DFT results

## a single W adatom on Ti(0001) under 1.5% of biaxial compression
DFT (PBEsol) results
remark: the program warned about an electronic state; functionals disagree on its spin
nearest-neighbor Ti distance at the saddle point of the minimum-barrier hop: 2.28 angstrom
vertical distance above the clean surface's outermost atom at the saddle of the minimum-barrier hop: 1.57 angstrom
unsigned Hirshfeld spin moment of the adatom in the transition state for the easiest hop: 0.00 μ_B